Calculated properties

crystal	space group	system	functional	remark	result
alpha-Al2O3	R-3c	C on Al's site next to Si on Al's site, charge +1, spin 1/2, about C3 symmetry, nucleus: Al with 6 O at 1.88 to 1.96 Å, 2.76 Å from the atom with the most spin	DD-PBE0 on HSE06 geometries	-	²⁷Al nuclear quadrupole coupling constant (NQCC) 1.84 MHz; Voronoi atomic spin population ρ 0.010 electrons
hexagonal wurtzite ZnO(0001) surface hydroxylated with 5.6 bridge-bonded OH per nm²	-	reaction O-SnMe3* + H2O → O-SnMe2(OH)* + CH4 (co-reactant's ligand exchange; following O-H* + SnMe4 → O-SnMe3* + CH4; the grafted Sn is bonded to one O of the surface), in-plane supercell area 1.08 nm²	ωB97M-V//r2SCAN+rVV10	r2SCAN+rVV10 missed its lab check on barriers; a higher saddle may lie on the way; the barrier may be largely the molecule's release from another site; the polar slab has an unscreened field; the saddle covers only a later part of the step; the saddle covers only part of the step	ΔE‡_rev (adsorbed products) 1.41 eV
a-GaZnO (Ga:Zn = 1:1)	-	Zn atom (bonded to 4 O; 3.16 Å from the defect) at interstitial H (charge -1; as H on metal; nearest metals Zn at 1.7 Å, Zn at 1.7 Å, Zn at 3.2 Å, Ga at 3.3 Å and Ga at 3.3 Å)	DFT-r2SCAN	such values missed their lab check; a learned potential made the glass; usually not the lowest form at this charge	nuclear quadrupole coupling constant C_Q of ⁶⁷Zn 16.2 MHz; asymmetry parameter η of the electric field gradient tensor 0.88
GaN in the NaCl (B1) structure containing 12.5% magnesium and 4.17% molybdenum on the metal sites	-	cell and ions relaxed to zero stress, single Ga40Mg6Mo2N48 SQS cell	HSE06 on r2SCAN+rVV10 geometries	the same calculation in r2SCAN+rVV10 missed its lab check	total energy relative to the wurtzite structure 688.8 meV per formula unit
single adatom of In at a step of type A (square microfacet) on Ru(0001)	-	-	RPBE	-	energy at the lower step edge relative to the terrace -0.738 eV
the reaction Al(CH3)2(Cp)* → Al(CH3)2* + (Cp)* on Al-terminated Ni2Al3(10-11)	-	-	harmonic transition-state theory on RPBE//rev-vdW-DF2	-	log₁₀(k_−1/s⁻¹), reverse step, per site with θ = 1 for each reacting adsorbate, T = 300 °C 6.1; log10 γ at 300 °C, γ = reaction probability per gas-surface collision -3.4
bare β-Si3N4 (10-10) surface	-	C atom (in C6H17HfN3; bonded to 2 H and N, and to N of the surface) of reacted Hf(NMe2)4 (split into C6H17HfN3 (on N and Si), H (on N) and C2H6N (on Si)), adsorbed at an areal density of 0.76/nm²	PBEsol ΔSCF on r2SCAN+rVV10 geometries	its lab check passed, but had no case like this; other products may be lower	C 1s core ionization energy (relative to the vacuum level of the surface with no adsorbate, calibrated using one experimental peak) 292.28 eV
clean Ir(111) surface	-	band of the Si-Cl stretch of Cl bonded to Ir and Si (mixed with the bend of IrH bonded to 9 Ir and Si; symmetric Ir-Si stretch of SiH bonded to Cl and two Ir; the lower in wavenumber of 2 such; one mode per cell) at the reacting site before the step SiH2Cl* → SiH2* + Cl* (earlier: SiH2Cl2 dissociates at its bond to Cl), 1.0 nm² per periodic cell	rev-vdW-DF2	such values missed their lab check in r2SCAN+rVV10; one H had left the Si atom beforehand, which the equation doesn't show	band position (harmonic approximation) 373 cm⁻¹
amorphous 10:1:1 indium-gallium-zinc oxide	-	In atom (bonded to 5 O; 2.98 Å from the defect) at an O vacancy holding two H (charge 0; as two H on metals; the missing O was bonded to 2 In and 1 Ga; nearest metals In at 1.8 Å, In at 2.1 Å, Ga at 2.9 Å, In at 3.2 Å and In at 3.5 Å)	DFT-r2SCAN	such values missed their lab check, which had only other elements; a learned potential made the glass	indium-115 quadrupolar coupling C_Q 235 MHz; asymmetry parameter η of the electric field gradient tensor 0.70
SiH3SiH2SiH2 on the Si-terminated (10-12) surface of TaSi2 precovered with 9.2 Cl/nm²	-	slab cell with a surface area of 1.53 nm²	optB88-vdW//rev-vdW-DF2	the same calculation in rev-vdW-DF2 missed its lab check on clean surfaces; the surface itself rearranges; the layer rearranges into a higher form than its reference, and a lower one may exist; the layer has a lower arrangement that the search missed; may include a further rebuilding of the surface; the layer is metastable	ΔE_form (ref. SiH4(g) and H2(g)) 0.76 eV
amorphous In-Ga-Zn oxide (In:Ga:Zn = 2:3:1)	-	O atom (bonded to 3 Ga; 3.32 Å from the defect) at interstitial H (charge -1; as H on metal; nearest metals In at 1.7 Å, Zn at 2.7 Å, Zn at 2.9 Å, Ga at 3.3 Å and Ga at 3.8 Å)	HSE06 on r2SCAN geometries	such values missed their lab check; a learned potential made the glass; usually not the lowest form at this charge; includes a lasting rearrangement of the glass	¹⁷O quadrupolar coupling constant C_Q 5.33 MHz
near-interfacial C_i defect in the SiO2-on-4H-SiC(11-20) structure	-	2.5 Å into the amorphous SiO2 from interface 2, bonded to 2 O + 1 Si at charge +2, bonded to 2 O + 1 Si at charge -2, Fermi level at the VBM of 4H-SiC, against graphite	DFT-r2SCAN	one site in one model; includes a wider rearrangement of the stack; the defect moves or rebonds away from this site; not checked against measurements	ΔHf (q = +1) 2.44 eV
amorphous HfO2 between TaN(001) electrodes with 4.8 more O per nm²	-	interstitial N (1.6 Å into the amorphous HfO2 from the electrode's outer plane; nearest its centre are N at 0.0 Å, Ta at 1.9 Å and Ta at 2.0 Å) in a stack	PBEsol on r2SCAN geometries	atoms' shifts narrowly missed their lab check; one small model of the interface; the stack has a lower, rebuilt form; includes a wider rearrangement of the stack	initial-state N 1s core-level shift (CLS) in binding energy due to the defect for a single atom at 2.7 Å from its centre (higher in value of 2 inequivalent sites there) -0.70 eV; initial-state O 1s XPS shift produced by the defect at a single atomic site 2.8 Å from its center -0.23 eV; initial-state O 1s XPS shift produced by the defect at a single atomic site 3.0 Å from its center 0.05 eV; initial-state N 1s XPS shift produced by the defect at a single atomic site 3.1 Å from its center -0.43 eV; initial-state O 1s XPS shift produced by the defect at a single atomic site 3.4 Å from its center -0.08 eV; initial-state Hf 4f XPS shift produced by the defect at a single atomic site 3.4 Å from its center -0.06 eV
a-GaZnO (Ga:Zn = 1:2)	-	Zn atom (bonded to 5 O; to 4 O without the defect; 2.41 Å from the defect) at an O vacancy holding two H (charge +2; as one H on metal and a hydroxyl; the missing O was bonded to 4 Zn; nearest metals Zn at 1.8 Å, Zn at 1.9 Å, Zn at 2.1 Å, Zn at 2.4 Å and Zn at 3.4 Å)	LAK on r2SCAN geometries	such values missed their lab check; a learned potential made the glass	nuclear quadrupole coupling constant C_Q of ⁶⁷Zn -15.6 MHz
MgZn7Se8	F-43m, cubic	interstitial Mo, chemically ordered alloy	DD-RSH-CAM	a lower state may be missing; this method missed its lab check on levels	zero-phonon energy for hole capture at a centre of charge +1 1.82 eV; Franck-Condon shift dFC for capture of a hole by a center of charge +1 0.29 eV; mean phonon energy Eph for capture of a hole by the +1 charge state 26 meV; Huang–Rhys factor (lower bound) for hole capture in the +1 charge state 10.9; classical hole capture barrier from the configuration coordinate diagram (initial charge +1) 2.07 eV; PL peak position for radiative hole capture by the +1 charge state 1.54 eV
h-BN	P63/mmc	Al on B's site next to Si on B's site, at the measured lattice, charge 0, spin 1/2, about C1 symmetry, nucleus: N with 2 B at 1.43 to 1.44 Å and 1 Si at 1.71 Å, 1.71 Å from the atom with the most spin	DFT-HSE06	-	¹⁴N principal hyperfine coupling constant (smallest in magnitude) 15.4 MHz; principal component of A(¹⁴N) with the second-largest magnitude 15.6 MHz; A(¹⁴N) principal value (largest in magnitude) 24.1 MHz; core-polarization correction to the ¹⁴N Fermi-contact hyperfine coupling -2.29 MHz
amorphous Ti42Si8N50 with one Ti atom replaced by K	-	arithmetic mean over sites	DFT-r2SCAN	not checked against measurements; a learned potential made the glass; some hops differ from the host atom's; only 1 site gave a value; sites were chosen for an easy hop of the host's atom	binding energy to a neighboring Ti vacancy (positive = attractive) 0.26 eV
TaN	P-62m, hexagonal	interstitial Co	optB86b-vdW on r2SCAN geometries	not checked against measurements; may not be converged with the cell's size	Co defect formation energy (reference: elemental bulk Co) 5.27 eV
HfO2:La (6.25 cat%) in the monoclinic P21/c phase with compensating V_O on 1.56% of sites	-	epitaxial constraint: polar phase (001), biaxial strain 0%, orientation of lowest energy for this phase, 1 SQS, Hf30La2O63	DFT (LDA)	not checked against measurements	shortest cell edge in the pseudocubic setting 5.003 Å; intermediate edge length of the pseudocubic cell 5.211 Å; longest pseudocubic lattice parameter 5.221 Å
SiI2CH3(ads) → CH3(ads) + SiI2(ads) on HfSi(210) (Si termination, cell axes b < c < a)	-	-	harmonic transition-state theory on optB88-vdW//rev-vdW-DF2	the same calculation in rev-vdW-DF2 missed its lab check on barriers; only an estimate, as no saddle converged	lg(k_fwd/s⁻¹) at 200 °C -6.7; lg(k_fwd/s⁻¹) at 300 °C -3.2; lg(k_fwd/s⁻¹) at 400 °C -0.7; log₁₀(k_−1/s⁻¹), reverse step, per site with θ = 1 for each reacting adsorbate, T = 300 °C 3.4
gaseous InMe(OAc)	-	name: (acetato)(methyl)indium	G0W0@ωB97X-D3(BJ)//ωB97X-D3(BJ)	not checked against measurements	BE of occupied level 19 (levels counted from the highest, degeneracies grouped) 24.5 eV; BE of occupied level 20 (levels counted from the highest, degeneracies grouped) 30.0 eV; BE of occupied level 21 (levels counted from the highest, degeneracies grouped) 33.0 eV
hexagonal ZnO (P63mc) in which B substitutes for 1.39% of the Zn (dopant concentration 5.9×10²⁰ cm⁻³)	-	neutral dopants arranged periodically, fixed undoped r2SCAN cell, without spin-orbit interaction	LAK on r2SCAN geometries	the same calculation in HSE06 missed its lab check	Fermi energy measured from the top of the valence band 2.273 eV; increase in the optical gap ΔEg,opt 0.899 eV; optical effective mass of electrons m*_opt 0.401 m0; ωp (unscreened) 1.42 eV
O vacancy with added H near the interface of amorphous SiO2 on monolayer MoS2	-	1.8 Å deep in a-SiO2, measured from interface 1	HSE06+D3(BJ)	one site in one model; this method missed its lab check	isotropic hyperfine coupling constant A_iso of the 29Si nucleus with the most spin density, charge state 0 -1016.5 MHz
HCOOH on the clean bixbyite In2O3(111) surface	-	molecular adsorption, coverage 0.56 nm⁻²	rev-vdW-DF2//r2SCAN+rVV10	at best metastable, as a reacted form is lower in r2SCAN+rVV10; a bond of the surface opens	E_ads (negative for stable adsorption) -0.82 eV